TASK run on a Si vacancy with added 2 H near the interface of nitrided SiO2 on 4H-SiC(11-20), 2.2 Å into the 4H-SiC from interface 1 (remark: one site in one model; a broken-symmetry spin state; the same calculation in HSE06 missed its lab check) finished: 0/-1 CTL referenced to the 4H-SiC VBM = 1.15 eV